Formula, Space group, System, Functional, out-of-plane strain ε_⊥ for the (0001) orientation [%]
Hf2ZrC2N, #156, "biaxial ε_∥ = +1.2%, (0001) plane", PBE, -0.603
Sn3SiGe4, P3m1, +1.5% biaxial strain in the (0001) plane, PBE, -0.579
Al6ScInN8, #166, "biaxial ε_∥ = +1%, (0001) plane", PBE, -0.253
Ga2AlP3, #156, "biaxial ε_∥ = +2.4%, (0001) plane", PBEsol, -1.121
Bi2TeI, #166, "biaxial ε_∥ = -3.6%, (0001) plane", PBE+D3(BJ), 4.496
GaBiO4, #152, "biaxial ε_∥ = -1.5%, (0001) plane", PBE, 0.760
MoSiC2, P3m1, +2.4% biaxial strain in the (0001) plane, PBE, -1.274
Ga2TeSe, #164, "biaxial ε_∥ = +3.6%, (0001) plane", PBE+D3(BJ), -2.375
Nb2W2Se5Te3, #156, "biaxial ε_∥ = +0.5%, (0001) plane", rev-vdW-DF2, -0.114
TiTaSi2, R-3m, -1% biaxial strain in the (0001) plane, PBE, 1.433
Ba2OS, #166, "biaxial ε_∥ = +2%, (0001) plane", PBEsol, -1.784
HfAsI, P3m1, -2% biaxial strain in the (0001) plane, PBE+D3(BJ), 0.720
GeSSe, P-3m1, -0.75% biaxial strain in the (0001) plane, PBE+D3(BJ), 0.602
Pb6S5Se, #164, "biaxial ε_∥ = +3%, (0001) plane", PBE, -3.022
Na3LiCl3I, #160, "biaxial ε_∥ = -1%, (0001) plane", PBEsol, 0.801
PbTiCSe, R3m, -0.75% biaxial strain in the (0001) plane, rev-vdW-DF2, 0.502